O₆RuSr₂Ti [Fm3̄m] | TM | N(E) within ~0.4 eV of EF 0.246 states/eV per atom | degree of spin polarisation around EF -71.89 % | maximum local spin moment 1.374 μ_B